Crystal & Symmetry & Case & Theory & Result \\
\hline
ZrBr4 & P2/c & -1.5% biaxial strain in the (001) plane & r²SCAN+D3(BJ) & strain energy per atom 1.322 meV/atom; average of the two in-plane principal stresses (tension taken as positive) -0.395 GPa \\
orthorhombic Pt-Ag-Cu-Al compound PtAgCuAl & Pmmm & +3.6% axial strain along [001] at fixed cross-section & PET-OMat-S (machine-learned potential) & strain energy per atom 10.51 meV/atom; uniaxial normal stress (compression negative) 6.008 GPa \\